Simulation summary

* Pd2LaCa3 in Pmc2_1: r2SCAN Im ε_inter at ħω = 3 eV 6.8, Im ε_inter at ħω = 5 eV 4.7
* ZnPdRhLa2 in P2_1/m: r2SCAN Im ε_inter at ħω = 0.5 eV 75, Im ε_inter at ħω = 0.75 eV 50, Im ε_inter at ħω = 1 eV 35, Im ε_inter at ħω = 1.25 eV 25, Im ε_inter at ħω = 1.5 eV 21, Im ε_inter at ħω = 2 eV 17
* Rh2MgBa2 in Immm: r2SCAN Im ε_inter at ħω = 0.5 eV 17, Im ε_inter at ħω = 0.75 eV 19, Im ε_inter at ħω = 1 eV 18, Im ε_inter at ħω = 1.25 eV 16, Im ε_inter at ħω = 1.5 eV 20, Im ε_inter at ħω = 2 eV 16
* CoScGe in P-62m: r2SCAN Im ε_inter at ħω = 0.5 eV 18, Im ε_inter at ħω = 0.75 eV 24, Im ε_inter at ħω = 1 eV 21, Im ε_inter at ħω = 1.25 eV 20, Im ε_inter at ħω = 1.5 eV 19, Im ε_inter at ħω = 2 eV 18
* Al2Ru2SrB in P4/mmm: r2SCAN Im ε_inter at ħω = 3 eV 9.0, Im ε_inter at ħω = 5 eV 7.0
* Al2ZnCa2 in Immm: r2SCAN Im ε_inter at ħω = 0.5 eV 20, Im ε_inter at ħω = 0.75 eV 24, Im ε_inter at ħω = 1 eV 34, Im ε_inter at ħω = 1.25 eV 40, Im ε_inter at ħω = 1.5 eV 21, Im ε_inter at ħω = 2 eV 15
* MoMn2Sr3O9 in P-3m1: r²SCAN+U Im ε_inter at ħω = 3 eV 2.6, Im ε_inter at ħω = 5 eV 2.8
* GaInAg6 in P4/mmm: r2SCAN Im ε_inter at ħω = 0.5 eV 36, Im ε_inter at ħω = 0.75 eV 26, Im ε_inter at ħω = 1 eV 28, Im ε_inter at ħω = 1.25 eV 24, Im ε_inter at ħω = 1.5 eV 14, Im ε_inter at ħω = 2 eV 5.6